{"compound": "rutile SnO2", "space_group": "P42/mnm", "system": "Cu on Sn's site, charge 0, spin 3/2, about C2v symmetry, nucleus: O with 1 Cu at 2.01 Å and 2 Sn at 2.05 Å, 2.01 Å from the atom with the most spin, mean of 4 alike", "method": "HSE06", "remark": "the ground state is unsure", "isotropic ¹⁷O hyperfine coupling a [MHz]": -20.5, "axial ¹⁷O hyperfine coupling b (A∥ = a + 2b) [MHz]": -8.30, "quadrupole coupling eQVzz/h of ¹⁷O [MHz]": 7.23, "field-gradient asymmetry η": 0.17, "net spin on the atom (in its Voronoi cell) [electrons]": 0.165, "net s spin on the atom (in its PAW sphere) [electrons]": 0.008}